PbCdSTe (No. 160) was studied in BEEF-vdW, where its hole mass (harmonic mean over directions) equals 0.610 m_e.
Within PBEsol, Cs2CrF5 (P4/mmm) is found to have a bulk modulus of 26 GPa.
Within LDA, CoCu5 (No. 12) is found to have a density of states within about 0.4 eV of the Fermi level of 0.805 states/eV per atom, a spin polarisation near the Fermi level of -52.55 % and a largest spin moment on one atom of 1.225 μB.
GaAl3Sb3As (Pmm2) was studied in LDA, where its hole mass (harmonic mean over directions) equals 0.150 m_e and its energy of mixing from GaAl3As4 and GaAl3Sb4 in the Pmm2 structure equals 26.16 meV/atom.
NaLi3Sr2S4 (No. 8) was studied in PET-MAD-S 1.6 (machine-learned potential) (remark: without LO-TO splitting), where its top optical phonon equals 389 cm⁻¹.
CsPtO6I (No. 149) was studied in r2SCAN+D3(BJ)-ATM (remark: doubtful), where its hole mass (harmonic mean over directions) equals 8.889 m_e.
monoclinic fergusonite LuNbO4 (+2.4% uniaxial strain along [100], other dimensions held) was studied in r2SCAN, where its mean distance to the nearest neighbour equals 1.952 Å, its shortest distance from Lu to its first shell of neighbours equals 2.308 Å and its longest distance from Lu to its first shell of neighbours equals 2.375 Å.
Within PBEsol, PbCd4Se5 (No. 44) is found to have a volume of 30.0 Å³ per atom.